First-principles data

formula & space group & method & remark & effective mass of electrons [m₀] \\
\hline
MgBi2O6 & C2/m & r2SCAN+D3(BJ) & - & 0.22 \\
Cs2Cd2SnTe4 & C2/m & r²SCAN & - & 0.34 \\
CuAl3As2S2 & P-4m2 & r²SCAN & doubtful & 0.25 \\
La1 Nb1 O6 Sr1 Zn1 & P1 & r²SCAN & doubtful & 2.60 \\
In2 O2 Sr2 Te3 & C2/m & HISS & - & 0.89 \\
Ag1 Cs1 Te1 & P6$_3$/mmc & WC & - & 0.07 \\
Cd2 In1 Li1 S4 & I$\bar{4}$2m & HISS & - & 0.24 \\
K1 Rb1 S1 & P4$_2$/mmc & r2SCAN+rVV10 & - & 0.36 \\
AgAl3P2Se2 & P-4m2 & r²SCAN & - & 0.40 \\
LiNbOsPb & F-43m & HSE03 & - & 0.44 \\
Al3 As2 Sb1 Se3 Zn3 & Cm & PBEsol & - & 0.11 \\
Al2 Li1 Na1 Se4 & I$\bar{4}$ & r²SCAN & - & 0.27 \\
S1 Se1 Sn4 Te2 & R3m & HSE03 & doubtful: the gap is so narrow that the bands may be inverted & 0.17 \\
LiZrIrSi & F-43m & PBEsol & - & 0.44 \\
ScGeNO2 & Imma & TASK & - & 0.87 \\
Cd1 Pb6 S1 Te6 & R3m & PBEsol & - & 0.15 \\
O4 Pd1 Sr2 & Cmmm & r2SCAN+D3(BJ) & - & 1.85 \\
Li2PbF6 & P-31m & PBEsol & - & 0.84 \\
Ba1 Li1 Sb1 & P4/nmm & LDA & doubtful: the gap is so narrow that the bands may be inverted & 0.57 \\
Ba3 F1 Ga1 O4 & I4/mcm & PBEsol & - & 0.40 \\
Ca1 F6 Pb1 & R$\bar{3}$ & TASK & - & 1.79 \\
Al1 As1 O4 & Cmmm & LDA & - & 0.29 \\
Be1 Ca3 N2 O1 & P4/mmm & mTASK & doubtful & 0.48 \\
Ag1 B1 O2 & Cc & MGGAC & - & 0.85 \\